Simulation summary

1. FeNi6Pt12 in R-3: r²SCAN net magnetization 0.65 μB/atom
2. Cs₂AgPdF₆ in #225: r²SCAN net magnetization 0.10 μB/atom